* gas-phase dissociative electron attachment e⁻ + NbCl4(OSiMe3) → NbCl4⁻ + OSiMe3: ωB97M-V//ωB97X-D3(BJ) (remark: not checked against measurements) E_th (thermochemical, 0 K) 1.27 eV
* α-Ga2O3 (space group R-3c, #167), tungsten-for-gallium substitution, net charge +3 e: PBEsol (partly with r²SCAN force constants) + T-matrix (remark: not checked against measurements; the defect's scattering is probably a little low; a charged defect's resonance can depend on the cell's size) ν_res, lowest resonant scattering frequency of phonons, sharp or broad, from phase shifts 2.6 THz
* gaseous Y(OEt)3, name: triethoxoyttrium: ωB97X-D3(BJ) zero-point vibrational energy 5.707 eV
* C (space group Fd-3m, #227), boron-tin pair (B_C–Sn_C), lowest-energy configuration for each charge state: DD-r²SCAN min eig(P_ij), elastic dipole tensor, q = +1, E_F − E_VBM = 0 (positive for expansion) 34.8 eV, middle eigenvalue of the elastic dipole tensor, charge state +1, E_F at the valence band maximum (positive for lattice expansion) 56.1 eV, P_max(q = +1, E_F = E_VBM), largest eigenvalue of the elastic dipole tensor (positive = expansion) 56.1 eV
* θ-Al2O3, fluorine-hydrogen pair (F_O–H_i), charge +1, spin 1/2, on the O site with 3 Al at a mean 1.83 Å, about C1 symmetry, nucleus: O with 3 Al at 1.73 to 1.84 Å, 2.51 Å from the atom with the most spin: hybrid DFT (HSE06) (remark: this charge is never the stable one) isotropic ¹⁷O hyperfine constant A_iso -37.8 MHz, ¹⁷O dipolar hyperfine coupling T (A∥ = a_iso + 2T) -7.81 MHz, oxygen-17 quadrupole coupling constant (QCC) 3.53 MHz, asymmetry of the EFG tensor 0.28, integrated spin magnetization in the atom's Voronoi volume 0.046 electrons, atomic s spin population ρ_s (PAW sphere) 0.004 electrons
* amorphous In-Ga oxide (In:Ga = 2:1), O atom (bonded to 3 In; to 3 In and 1 Ga without the defect; 1.91 Å from the defect) at an O vacancy holding one H (charge +1; as H on metal; the missing O was bonded to 2 In and 2 Ga; nearest metals In at 1.9 Å, Ga at 2.0 Å, In at 2.1 Å, Ga at 2.9 Å and Ga at 3.6 Å): LAK on r²SCAN geometries (remark: such values missed their lab check; a learned potential made the glass; includes a lasting rearrangement of the glass; the sign means little, as η is near 1) ¹⁷O quadrupolar coupling constant C_Q -3.91 MHz
* ZrF4 in the amorphous phase, reaction Zr* + 4 F* + HBr(g) → Zr vacancy + ZrF3Br(g) + HF(g) at a top Zr atom (originally bonded to 6 F), 1.39 nm^2 surface supercell: ωB97M-V//r²SCAN+rVV10 (remark: r2SCAN+rVV10 missed its lab check on which materials etch; one site of one small amorphous model) total reaction energy per atom removed 3.19 eV
* non-crystalline In–Ga–Zn oxide with [In]:[Ga]:[Zn] = 2:1:3, O atom (bonded to 1 In and 2 Zn; to 1 In and 3 Zn without the defect; 3.12 Å from the defect) at an O vacancy holding one H (charge -1; as H on metal; the missing O was bonded to 3 In and 1 Zn; nearest metals In at 2.0 Å, Zn at 2.4 Å, In at 2.4 Å, In at 2.5 Å and Zn at 2.9 Å): DFT (r2SCAN) (remark: not checked against measurements; a learned potential made the glass; metals trap two of the electrons, and in HSE06 such forms are almost never as stable as charge +1; includes a lasting rearrangement of the glass; without the cell's charged background, about 0.2 eV higher per unit of positive charge; with the core hole its sign may differ) O 1s XPS binding energy shift (initial-state approximation) referenced to the mean of all O sites in the defect-free film -0.34 eV, initial-state ΔBE(O 1s) vs. the same atom without the defect -0.56 eV
* amorphous InGaZnO4 slab bearing 6.9 OH per square nanometer of surface, band of the W-F stretch of F bonded to W (the higher in wavenumber of 2 such; one mode per cell) at the reacting site before the step O-H* + O-WF5* → (O)2WF4* + HF (earlier: WF6 binds at O-H and loses F as HF), supercell cross-section 1.2 nm²: r²SCAN+rVV10 (remark: not checked against measurements; one small patch, and a learned potential made the glass) absolute IR intensity A per cell (E-field perpendicular to the surface) 68 km/mol
* a-Ga-Zn-O (cation ratio Ga:Zn = 2:1), O atom (bonded to 3 Ga; to 3 Ga and 1 Zn without the defect; 2.04 Å from the defect) at interstitial H (charge +1; as a hydroxyl; nearest metals Ga at 2.3 Å, Zn at 2.5 Å, Zn at 2.5 Å, Ga at 2.9 Å and Ga at 3.1 Å): DFT (r2SCAN) (remark: such values missed their lab check; a learned potential made the glass) ¹⁷O quadrupolar coupling constant C_Q 4.54 MHz, asymmetry η_Q of the quadrupole coupling tensor 0.59
* SiO2 (space group P4_12_12, #92), α-cristobalite, shear on (001) along [010], other stresses relaxed: DFT (PBEsol) Cauchy shear stress at 1.4% shear strain 0.98 GPa, Cauchy shear stress at 2.4% shear strain 1.70 GPa, Cauchy shear stress at 3% shear strain 2.06 GPa, Cauchy shear stress at 3.5% shear strain 2.39 GPa, Cauchy shear stress at 4.4% shear strain 2.84 GPa
* a-In-Zn-O (cation ratio In:Zn = 2:1), In atom (bonded to 7 O; 3.89 Å from the defect) at interstitial H (charge -1; as H on metal; nearest metals In at 1.8 Å, Zn at 2.2 Å, Zn at 2.5 Å, In at 2.7 Å and In at 3.0 Å): DFT (r2SCAN) (remark: not checked against measurements; a learned potential made the glass; usually not the lowest form at this charge; includes a lasting rearrangement of the glass; without the cell's charged background, about 0.2 eV higher per unit of positive charge; with the core hole its sign may differ) In 1s XPS binding energy shift (initial-state approximation) referenced to the mean of all In sites in the defect-free film 0.13 eV, initial-state ΔBE(In 1s) vs. the same atom without the defect 0.03 eV
* Zn diffusion along the coincidence interface of Rh(111) with Ti-terminated TiN(111), matched at 16:13 surface cells, rotated by 13.9°, TiN strained by -0.4% and -0.4%: DFT (r2SCAN) (remark: this method missed its lab check; an idealized interface; metastable, as the host can rebuild around the defect) activation energy for migration of the Zn–vacancy pair on Rh sites along [-101] 1.79 eV, activation energy for migration of the Zn–vacancy pair on Rh sites along [1-21] 1.79 eV
* wurtzite AlN (space group P6_3mc, #186), lithium-titanium pair (Li_Al–Ti_Al), charge +1, spin 1, about C1 symmetry, nucleus: N with 3 Al at 1.89 to 1.92 Å and 1 Li at 2.16 Å, with the most spin: r²SCAN on HSE06 geometries (remark: the ground state is unsure; in a test radical the isotropic part was over 25% off the all-electron value) ¹⁴N isotropic hyperfine coupling constant 20.1 MHz, nitrogen-14 anisotropic hyperfine parameter (A∥ − a)/2 16.5 MHz
* diamond-structure Ge (Fd-3m) in which O replaces 0.781% of the atoms (N_O = 3.4×10²⁰ cm⁻³), periodic array of neutral dopants, at the undoped r2SCAN lattice, second-lowest competing form, site symmetry -43m: DFT (r2SCAN) (remark: not checked against measurements) ΔE vs. the preferred mm2-site-symmetry configuration 0.32 eV, average bond length around O 2.231 angstrom, distance of O from the ideal lattice position 0.00 angstrom
* NiSi (space group Pnma, #62), randomly distributed substitutional Ga on Si sites, defect-to-lattice-site ratio 3.1:100, corresponding to 6% of the silicon positions: DFT (PBEsol) crystal density 6.25 g cm⁻³, (V − V_perfect)/V_perfect at equal number of lattice sites (uncertainty ≥ 0.5 pp) 0.3 %